Computed values

According to optPBE-vdW, niobium on the titanium site in Ir7Ti4Si6 (Im-3m, cubic) (1 in 8) has a N(E) within ~0.4 eV of E_F of 0.779 states/eV per atom. At the TASK level, a neutral selenium-site vacancy (site 3 of 3) in Nb2PdSe6 (C2/m, monoclinic) (27-atom cell) shows a N(E) within ~0.4 eV of E_F of 0.280 states/eV per atom. At the vdW-DF-cx level, CuRh2Sr3 (R-3c, rhombohedral) shows a N(E) within ~0.4 eV of E_F of 0.635 states/eV per atom. According to rev-vdW-DF2, In2PdPtTi2 (P-6m2, hexagonal) has a N(E) within ~0.4 eV of E_F of 0.755 states/eV per atom. According to r2SCAN meta-GGA, a neutral aluminum-site vacancy (site 4 of 5) in Al7Ba2Ge (P-4m2, tetragonal) (40-atom cell) has a N(E) within ~0.4 eV of E_F of 0.297 states/eV per atom. At the GGA-PBEsol level, IrLi2Br6 (P-31m, trigonal) shows a N(E) within ~0.4 eV of E_F of 0.637 states/eV per atom, a degree of spin polarisation around E_F of -12.79 % and a highest spin moment of any atom of 0.331 μB. At the HSE06 hybrid DFT level, phosphorus on the nitrogen site (next to 2 Hf, 3 Sc and 1 Zr) in ZrHf3Sc4N8 (R-3m, rhombohedral) (1 in 16) shows a N(E) within ~0.4 eV of E_F of 0.196 states/eV per atom. At the r2SCAN meta-GGA level, niobium on the molybdenum site (site 2 of 2) in Co3Ru3Mo2 (P-6m2, hexagonal) (1 in 6) shows a N(E) within ~0.4 eV of E_F of 0.898 states/eV per atom. According to r²SCAN+SOC, sulfur on the phosphorus site in Y2PTe (R3m, rhombohedral) (14.3% S) has a N(E) within ~0.4 eV of E_F of 0.418 states/eV per atom. According to r2SCAN meta-GGA, a neutral zirconium-on-hafnium antisite defect in Zr2Hf2C3 (P-1, triclinic) (28-atom cell) has a N(E) within ~0.4 eV of E_F of 0.317 states/eV per atom. At the r2SCAN meta-GGA level, CuCdTi4 (Pmmn, orthorhombic) shows a N(E) within ~0.4 eV of E_F of 0.734 states/eV per atom. According to DFT-LDA, Rh9WSc2 (P4/mmm, tetragonal) has a N(E) within ~0.4 eV of E_F of 0.900 states/eV per atom. At the GFN1-xTB (tight binding) level, a neutral selenium-on-sulfur antisite defect (next to 1 Ta and 2 W) in W3TaS4Se4 (Pmm2, orthorhombic) (24-atom cell) shows a N(E) within ~0.4 eV of E_F of 0.355 states/eV per atom. At the MS-PBEl level, a neutral C interstitial in YRu2GeC (Cmcm) (30-atom cell) shows a N(E) within ~0.4 eV of E_F of 0.473 states/eV per atom. According to TM, Rh2Mn3Se8 (C2/m, monoclinic) (remark: not the ground state; doubtful: the average over energy may be far from the value at the Fermi level itself, and can even change the other way) has a N(E) within ~0.4 eV of E_F of 0.282 states/eV per atom and a degree of spin polarisation around E_F of 32.44 %. According to GGA-PBEsol, a neutral iridium-on-platinum antisite defect (site 2 of 2) in Pt5IrLa8 (I-4, tetragonal) (28-atom cell) has a N(E) within ~0.4 eV of E_F of 0.817 states/eV per atom.